{"formula": "ordered ZnSe0.5Te0.5", "sg": "R3m", "case": "R3m configuration, 50% heteroatomic pairs", "xc": "PET-OMat-S (machine-learned potential)", "energy relative to the R3m order with 25% unlike pairs [meV/atom]": 1.364}